Computed values

r2SCAN on HSE06 geometries predicts that Sn on Si's site next to a vacancy of Si in diamond cubic Si [Fd-3m] (charge +1, spin 1/2, about C2h symmetry, nucleus: Si with 3 Si at 2.35 to 2.39 Å and 1 Sn at 2.87 Å, with the most spin, mean of 2 alike) (remark: sensitive to the k-mesh; the isotropic part lacks core polarization) has a ²⁹Si isotropic hyperfine coupling constant of -154 MHz and a ²⁹Si anisotropic HFCC A_aniso (A∥ = A_iso + 2A_aniso) of -21.7 MHz.